| compound | symmetry | functional | average electron effective mass [mₑ] |
|---|---|---|---|
| Au3CuS2 | I41/amd | HSE | 0.23 |